- Ag2 Be1 Si1 Te4 [I-4, #82]: r2SCAN with spin-orbit coupling valley splitting at the valence band maximum (r2SCAN) 0.000 meV